LDA gives CoPt3Ni2 in P4/mmm, no. 123 (remark: doubtful: it includes the strain energy of another functional's geometry) an energy of formation of -0.05 eV/atom.
PBE gives a two-dimensional (2D) nanosheet of SnGeTe2Se2 (remark: doubtful: it includes the strain energy of another functional's geometry) an energy of formation of -0.06 eV/atom.